Calculated properties

gaseous Se(NH2)(NEtMe)⁺, doublet, cation of: amido(ethylmethylamido)selenium by ωB97X-D3(BJ) (remark: the ion is at best metastable) -> shortest Se-N distance (center to ligand) 1.779 Å, longest Se-N distance (center to ligand) 1.794 Å, N-Se-N angle 100 degrees